Within HSE06-D3(BJ)//r2SCAN+rVV10, the reaction SiH2Cl2(g) → SiH2Cl* + Cl* (dissociative adsorption; the two halves go to facing atoms of two dimer rows) at whichever two nearby dimer atoms give the lowest path (bare Si and bare Si) on clean Si(001)-2×1, calculated in a cell of four dimers (1.18 nm² cell) (remark: not checked against measurements) is found to have an adsorption energy before reaction (negative if bound) of -0.59 eV and an E(product, best site found) − E(separated reactants) of -2.54 eV.